First-principles data

Cs2Li2O4Pt (space group C2/m, monoclinic)
functional: r²SCAN+D3(BJ)-ATM
enthalpy of formation: -1.43 eV atom⁻¹